RuCo2NiSi8 (R3m) was studied in PBE, where its formation energy per atom equals -0.4 eV per atom.

Within PBE+D3(BJ), GaVS2Se2 (P-4m2) is found to have a formation energy per atom of -0.5 eV per atom.

NbW2MoS8 (Pmm2) was studied in optB86b-vdW (remark: doubtful: it includes the strain energy of another functional's geometry), where its formation energy per atom equals -1.0 eV per atom.

Within PET-OMat-S+D3(BJ) (machine-learned potential), In3Ga2AlN6 (P3m1) is found to have a formation energy per atom of -0.4 eV per atom.

kieserite-type MgH2SeO5 (C2/c) was studied in r2SCAN, where its formation energy per atom equals -1.4 eV per atom. Measurements on MgH2SeO5 (phase not stated) find a formation enthalpy of -1294.4 kJ/mol (298 K).

Within optB88-vdW, AlBN2 (Cmm2) is found to have a formation energy per atom of -1.0 eV per atom.

CoNiSi2 (P4mm) was studied in LDA, where its formation energy per atom equals -0.6 eV per atom.

Within PBEsol, TiZr2TaSi4 (Pmmm) is found to have a formation energy per atom of -0.5 eV per atom.

Within SevenNet-0 (machine-learned potential), Ni2Fe2N (P4/mmm) is found to have a formation energy per atom of -0.1 eV per atom.

Within r2SCAN, Cs2CuAlCl6 (Fm-3m) is found to have a formation energy per atom of -1.7 eV per atom.

Within revTPSS, Pb2TiHfO6 (P4/mmm) (remark: doubtful: it includes the strain energy of another functional's geometry) is found to have a formation energy per atom of -2.4 eV per atom.

NbZrWN3 (I4mm) was studied in PBE, where its formation energy per atom equals -0.8 eV per atom.

LaFe2P2 (I4/mmm) was studied in PBE (remark: doubtful: it includes the strain energy of another functional's geometry), where its formation energy per atom equals -0.9 eV per atom.

Hf3NbN4 (Pm-3m) was studied in r2SCAN, where its formation energy per atom equals -1.8 eV per atom.

cubic BaSnO3 (Pm-3m) (initial space group P4mm) was studied in TPSS (remark: doubtful: it includes the strain energy of another functional's geometry), where its formation energy per atom equals -2.3 eV per atom.

Within PBE, CdIn2SnO6 (P-6m2) (remark: doubtful: it includes the strain energy of another functional's geometry) is found to have a formation energy per atom of -1.3 eV per atom.

4H-SiC (P63mc) was studied in PBE+D3 (remark: doubtful: it includes the strain energy of another functional's geometry), where its formation energy per atom equals -0.4 eV per atom. In experiments on SiC (P63mc), the formation enthalpy is -66.6 kJ/mol (4H).

ordered Hf0.25Ti0.75O2 (C2/m) was studied in PBE, where its formation energy per atom equals -3.1 eV per atom.

Within rev-vdW-DF2, ordered FeSe0.5Te0.5 (P4mm) is found to have a formation energy per atom of -0.1 eV per atom.

Within PBEsol, Mg3Se2Te (P3m1) is found to have a formation energy per atom of -1.1 eV per atom.

InGaSbCl (P3m1) was studied in PBE (remark: doubtful: it includes the strain energy of another functional's geometry), where its formation energy per atom equals -0.2 eV per atom.

Within rSCAN, Y3LuO6 (R3) (remark: doubtful: it includes the strain energy of another functional's geometry) is found to have a formation energy per atom of -3.9 eV per atom.

Within PET-OMat-S (machine-learned potential), ordered InTe0.5S0.5 (Ama2) is found to have a formation energy per atom of -0.4 eV per atom.

Within r2SCAN, ordered GaP0.5As0.5 (Cm) is found to have a formation energy per atom of -0.5 eV per atom.